DFT results

| Compound | Space group | System | Theory | Remark | Result |
|---|---|---|---|---|---|
| SrGa<sub>2</sub>Se<sub>2</sub>Te<sub>2</sub> | Cccm | Sb atom occupying a Se lattice site, on 1 of 8 sublattice sites | DFT-r2SCAN | - | cell parameter a 6.618 Å; unit cell dimension b 11.42 Å; length of lattice vector c 11.51 Å; ⟨d<sub>NN</sub>⟩ (dopant site, 2-fold coordination) 2.625 Å; ΔV/V (per-atom volumes) 1.012 % |
| (001)-oriented Ta<sub>3</sub>Au<sub>2</sub> surface | I4/mmm | slab thickness = 7.6 Å | DFT-r2SCAN | - | work function φ 4.82 eV |
| ZnPb<sub>2</sub>Sn<sub>2</sub>Te<sub>5</sub> | Cm | - | PET-OMAD-S (machine-learned potential) | - | mean atomic volume 32.0 Å³ per atom |
| Ga4NP2Sb | Pmm2 | neutral Sb vacancy, 32-atom cell, from the pure elements | r²SCAN+SOC | doubtful: it includes the strain energy of another functional's geometry | formation energy 0.14 eV |